DFT results

BeHg5Te6 in Cm, Au_Hg (site 1 of 3), 1 in every 15 substituted by r²SCAN -> substitution energy 0.68 eV
BaCaGe(100) in Pnma, 4.2 Å thin film by SOGGA (remark: doubtful: it includes the strain energy of another functional's geometry) -> specific surface energy 0.59 J m-2